Computed values

## ZnPdTi6 (P4mm, tetragonal)
r2SCAN+rVV10 results
cell volume per atom: 16.2 Å³ per atom

## MgCa4Te5 (R-3m, rhombohedral)
r2SCAN+rVV10 results
cell volume per atom: 30.9 Å³ per atom

## NiHf7Ge16O48 (P2)
r2SCAN meta-GGA results
cell volume per atom: 13.7 Å³ per atom

## Hf2Sc3NaN6 (P-3m1, trigonal)
r2SCAN meta-GGA results
cell volume per atom: 12.0 Å³ per atom